First-principles data

V2Fe2PtNi3 (I4mm), on the lattice of Mn2Fe2PtNi3 by r²SCAN (remark: doubtful: it relaxed to a cell whose proportions differ from the given one's by over 8%) -> density of states within about 0.2 eV of the Fermi level 0.900 states/eV per atom, spin polarisation near the Fermi level -0.73 %, shear modulus (Hill average) 66.63 GPa, Young's modulus (Hill average) 174.7 GPa, elastic constant C11 199.3 GPa, elastic constant C12 92.12 GPa